First-principles data

| crystal | symmetry | system | functional | remark | result |
|---|---|---|---|---|---|
| Rb2PN5 | Fmmm | - | PBEsol | - | me* 1.05 m_e |
| Ti3S | R-3c | - | HSE06 | - | B0 133 GPa |
| LaAuZnGa2 | I-4m2 | in the LaCuZnGa2 lattice | HSE12+SOC | - | electronic DOS in a window of about ±0.2 eV centered on the Fermi energy 0.268 states/eV per atom |
| Na5BrI4 | I4/mmm | - | PBEsol+D3(BJ) | - | atomic volume 29.6 A^3/atom |
| Ga2Al2PAs3 | Fmm2 | (001) biaxial strain, ε∥ = +1.5%, ε⊥ = 0 | OFR2 | - | E_strain 4.672 meV atom⁻¹; average in-plane stress (σxx + σyy)/2 (tensile > 0) 2.437 GPa |
| CsLi2Sb | Amm2 | - | PBEsol | doubtful | directional harmonic mean hole mass ⟨1/mh*⟩⁻¹ 0.362 m_e |
| Au2In3Ag | R3m | - | PET-OMAD-S (machine-learned potential) | - | atomic volume 22.4 A^3/atom |
| Tl2MoO2S2 | C2/c | - | HSE12s | - | atomic volume 25.8 A^3/atom |